First-principles data

Formula; Symmetry; System; Method; Remark; Result
4H-carborundum; P63mc; (N_i–Ti_Si) defect complex, 4H polytype, charge +2, Cs symmetry, atom: the defect's N, with 1 C, 1 Si and 1 Ti as neighbours; r²SCAN; -; "on-site force constant along the stiffest axis (all other atoms fixed) 61.4 eV/Å²; middle eigenvalue of the on-site force-constant matrix with all other atoms held fixed 14.5 eV/Å²; on-site force constant along the softest direction (all other atoms fixed) 5.67 eV/Å²"
α-aluminium oxide; R-3c; Cl_O, charge +1, C2 symmetry, atom: the defect's Cl, with 4 Al and 2 O as neighbours; r²SCAN; -; "on-site force constant along the stiffest axis (all other atoms fixed) 30.3 eV/Å²; middle eigenvalue of the on-site force-constant matrix with all other atoms held fixed 22.0 eV/Å²; on-site force constant along the softest direction (all other atoms fixed) 10.1 eV/Å²"
BN; F-43m; C on B's site next to interstitial H, charge 0, C3v symmetry, atom: the defect's C, with 1 H and 3 N as neighbours; r²SCAN; -; "on-site force constant along the stiffest axis (all other atoms fixed) 57.9 eV/Å²; middle eigenvalue of the on-site force-constant matrix with all other atoms held fixed 42.1 eV/Å²; on-site force constant along the softest direction (all other atoms fixed) 41.3 eV/Å²"
bixbyite scandium(III) oxide; -; (H_i–Vac_Sc) defect complex, charge -2, C1 symmetry, atom: the defect's H, with 1 O as neighbours; r²SCAN; -; "on-site force constant along the stiffest axis (all other atoms fixed) 40.4 eV/Å²; middle eigenvalue of the on-site force-constant matrix with all other atoms held fixed 3.02 eV/Å²; on-site force constant along the softest direction (all other atoms fixed) 1.75 eV/Å²; H − D isotopic difference in harmonic zero-point vibrational energy (ZPVE) 86 meV"
cubic gallium monoarsenide; -; (Zn_Ga–O_As) defect complex, charge 0, C3v symmetry, atom: the defect's O, with 3 Ga as neighbours; r²SCAN; -; "on-site force constant along the stiffest axis (all other atoms fixed) 8.53 eV/Å²; middle eigenvalue of the on-site force-constant matrix with all other atoms held fixed 8.51 eV/Å²; on-site force constant along the softest direction (all other atoms fixed) 3.79 eV/Å²"
cubic yttrium(III) oxide; -; (Vac_Y–N_O) defect complex, charge +4, C1 symmetry, atom: the defect's N, with 3 O and 2 Y as neighbours; r²SCAN; -; "on-site force constant along the stiffest axis (all other atoms fixed) 78.4 eV/Å²; middle eigenvalue of the on-site force-constant matrix with all other atoms held fixed 69.7 eV/Å²; on-site force constant along the softest direction (all other atoms fixed) 23.8 eV/Å²"
cubic calcium difluoride; -; (F_i–O_F) defect complex, charge 0, C3v symmetry, atom: the defect's F, with 1 O, 7 F and 3 Ca as neighbours; r²SCAN; "the ground state's spin is unsure; the defect has a further local mode, which wasn't calculated"; "on-site force constant along the stiffest axis (all other atoms fixed) 25.9 eV/Å²; middle eigenvalue of the on-site force-constant matrix with all other atoms held fixed 6.03 eV/Å²; on-site force constant along the softest direction (all other atoms fixed) 5.99 eV/Å²"
hafnon (hafnium(IV) silicate); -; (Y_Hf–N_O) defect complex, charge 0, Cs symmetry, atom: the defect's N, with 1 Si, 1 Hf and 1 Y as neighbours; r²SCAN; -; "on-site force constant along the stiffest axis (all other atoms fixed) 30.7 eV/Å²; middle eigenvalue of the on-site force-constant matrix with all other atoms held fixed 7.27 eV/Å²; on-site force constant along the softest direction (all other atoms fixed) 3.28 eV/Å²"
diamond-cubic Ge; Fd-3m; C on Ge's site next to interstitial O, at the measured lattice, charge 0, Cs symmetry, atom: the defect's O, with 2 Ge as neighbours; r²SCAN; -; "on-site force constant along the stiffest axis (all other atoms fixed) 39.9 eV/Å²; middle eigenvalue of the on-site force-constant matrix with all other atoms held fixed 6.41 eV/Å²; on-site force constant along the softest direction (all other atoms fixed) 0.76 eV/Å²"
hexagonal lanthanum(III) oxide; -; (N_O–F_O) defect complex, charge -2, at a 6-fold site of O and a 4-fold site of O, C1 symmetry, atom: the defect's F, with 6 La, 5 O and 1 N as neighbours; r²SCAN; -; "on-site force constant along the stiffest axis (all other atoms fixed) 3.59 eV/Å²; middle eigenvalue of the on-site force-constant matrix with all other atoms held fixed 2.78 eV/Å²; on-site force constant along the softest direction (all other atoms fixed) 2.44 eV/Å²"
rhombohedral lanthanum aluminum oxide; -; (H_i–Hf_Al) defect complex, charge 0, C1 symmetry, atom: the defect's H, with 1 Hf, 3 O and 2 La as neighbours; r²SCAN; -; "on-site force constant along the stiffest axis (all other atoms fixed) 9.76 eV/Å²; middle eigenvalue of the on-site force-constant matrix with all other atoms held fixed 7.67 eV/Å²; on-site force constant along the softest direction (all other atoms fixed) 5.27 eV/Å²; H − D isotopic difference in harmonic zero-point vibrational energy (ZPVE) 76 meV"